r2SCAN gives NaCl-type yttrium antimonide an ω_p,mid/ω_p,max (principal values) of 1, a solar absorption efficiency of a flat surface of 60 %, a visible light transmittance of a film 10 nm thick of 35 %, a plasmonic figure of merit −ε′/ε″ at 633 nm of 0.00, a reflectance R at λ = 633 nm of 40 % and a reflectance contrast between polarisations at 633 nm of 0 points. r2SCAN+U predicts that BaFe(SO4)2 (P-1, #2) has a V/N of 13.7 Å3/atom. r2SCAN gives HfZr4O (C2/c) a crystal density of 7.85 g/cc, a signed distance to the hull of all other phases (positive above) of 24 meV per atom, a cohesive energy of the solid of 6.33 eV atom⁻¹ and a DOS(E_F) of 0.49 per eV per atom. HSE06 predicts that Ca2GaSnN (P2_1/m, #11) has a formation energy per atom of -0.66 eV atom⁻¹.